1. In2PAs (space group I-42d), (110) surface, 17.2 Å film: HSE06+D3(BJ) calculated minimum direct band gap 1.211 eV
2. hexagonal indium monotelluride (InTe) (space group P6₃/mmc), nanosheet, 1 monolayer: PBE+D3(BJ) energy of cleavage 0.30 J m⁻²